We ran r2SCAN-D4/SMD//B3LYP-D4 with 12 explicit outer waters on the dissociation of C6H8N3O2⁻ into H⁺ and C6H7N3O2²⁻ in water (ligand, in any protonation state: L-histidinate) (remark: the method's mean absolute error on like measurements is 2.0 log units) and found that its acid dissociation constant (pKa) at 25 °C is 12.9.
When Cu at the Σ5 (210)[001] symmetric tilt grain boundary of Al (fcc) (interstitial site, solute coverage 5.61 atoms/nm²) is calculated with LAK + Landauer transport (remark: the same calculation in r2SCAN missed its lab check on pure metals' clean boundaries; may not be converged), the solute-induced increase in specific grain boundary resistance is -0.025 fΩ m², the Sharvin-corrected specific resistance is 0.424 fΩ m², the mean electron reflection probability is 37.0 % and the Landauer conductance divided by cross-sectional area is 0.8724 ×10¹⁵ S/m².
When Ta(CH3O)5 adsorbed on Si-terminated TaSi2(10-12) is calculated with optB88-vdW//rev-vdW-DF2 (remark: the same calculation in rev-vdW-DF2 missed its lab check), the surface binding energy of the adsorbate, E_b (negative if bound) is -1.78 eV and the E_form using solid Ta and CH4, H2O and H2 gases as references is -0.30 eV.
We ran transition-state theory on optB88-vdW//r2SCAN+rVV10 on the reaction [C4H12NSi]* + Mo(C6H6)2 → [C4H12NSi]Mo(C6H6)* + C6H6 at a full inhibitor layer of bis(dimethylamino)dimethylsilane (bound by SiMe2(NMe2)2 + H* → SiC4H12N* + C2H7N; 2.1 per nm²), less one molecule per cell, on amorphous SiO2 with 4.1 OH/nm² (1.45 nm² slab cell, gas phase at 10 Pa) (remark: not checked against measurements; from a constrained structure, not a true saddle; one patch of a glass that a learned potential made; the reference layer relaxed to a lower form; the slab has a lower form; with estimated vibrations) and found that its log10 of the first-order rate constant for reaction of the adsorbed species, in s⁻¹, at 250 °C is -12.2.
We ran optB88-vdW//rev-vdW-DF2 on scission of surface-bound Al(CH3)2F into surface-bound Al(CH3)F and CH3 on Rh(111) (remark: this method puts whole depositions too far uphill) and found that its energy of reaction with all species adsorbed separately is -0.12 eV.
We ran LAK on r2SCAN geometries on a Ga atom (bonded to 4 O; 3.22 Å from the defect) at an O vacancy (charge 0; the missing O was bonded to 3 In; nearest metals In at 1.8 Å, In at 2.0 Å, In at 2.0 Å, Ga at 3.2 Å and In at 3.6 Å) in indium gallium oxide (amorphous, 1 In per 1 Ga) (remark: such values missed their lab check; a learned potential made the glass) and found that its ⁷¹Ga quadrupole coupling constant (C_Q) is 18.4 MHz.
When an isolated pair of neutral O and P atoms (lowest electronic state found, relative to the separate atoms) is calculated with scalar-relativistic ωB97M-V (remark: not checked against measurements), the interatomic potential at 0.1 Å is 9045.5 eV, the interatomic potential at 0.125 Å is 6355.5 eV, the interatomic potential at 0.15 Å is 4703.9 eV, the interatomic potential at 0.2 Å is 2833.8 eV, the interatomic potential at 0.25 Å is 1817.0 eV and the interatomic potential at 0.3 Å is 1206.3 eV.
When a 3-layer stack of InSe in AbbA BccB CbbC stacking (sites lettered from the bottom, anions in capitals) is calculated with LDA (remark: not checked against measurements), the valence band edge E_v relative to the vacuum above the top surface is -5.651 eV and the conduction band minimum relative to the top vacuum level is -4.824 eV.
When gaseous MoO(OH) (name: hydroxooxomolybdenum) is calculated with ωB97X-D3(BJ), the harmonic vibrational frequency of mode 1 of 6 (ascending order) is 177 cm-1, the harmonic vibrational frequency of mode 2 of 6 (ascending order) is 448 cm-1, the harmonic vibrational frequency of mode 3 of 6 (ascending order) is 540 cm-1, the harmonic vibrational frequency of mode 4 of 6 (ascending order) is 712 cm-1, the harmonic vibrational frequency of mode 5 of 6 (ascending order) is 1046 cm-1 and the harmonic vibrational frequency of mode 6 of 6 (ascending order) is 3955 cm-1.
We ran r2SCAN + a Boltzmann size-effect model on YNi2Ge2 [I4/mmm] ((101) single crystal, transport along [010], fully diffuse surface scattering (p = 0)) (remark: not checked against measurements; its bulk resistivity comes from a calculation that missed its lab check) and found that its resistivity at 295 K for a film thickness of 5 nm is 43.9 uOhm cm, its resistivity at 295 K for a film thickness of 10 nm is 36.3 uOhm cm and its resistivity at 295 K for a film thickness of 20 nm is 32.4 uOhm cm.
When a suspended (100)-oriented film, 0.24 nm in thickness, of PtAl [P213] (2 atomic layers, both surfaces Al/Pt-terminated and cut 0.92 Å above the next Al/Pt plane, T = 300 K, transport along the higher-conductivity in-plane <100> direction) is calculated with r2SCAN (remark: not checked against measurements), the ballistic-limit G/W (chemical potential shift Δμ = -0.2 eV) is 3.94 G₀/nm, the ballistic-limit G/W (chemical potential shift Δμ = -0.1 eV) is 4.01 G₀/nm, the ballistic-limit G/W (chemical potential shift Δμ = +0.1 eV) is 4.13 G₀/nm and the ballistic-limit G/W (chemical potential shift Δμ = +0.2 eV) is 4.17 G₀/nm.
When a substitutional gold impurity at the hafnium site (Au_Hf) in ferroelectric orthorhombic HfO2 is calculated with DD-RSH-CAM, the upper limit of the stable charge-state range is 1 e and the q_min (lowest stable charge state) is -3 e.